Computed values

| formula | symmetry | system | method | calculated G₀W₀ quasiparticle band gap [eV] |
|---|---|---|---|---|
| KAlTe2 | Fdd2 | against: water | G0W0@r²SCAN | 3.66 |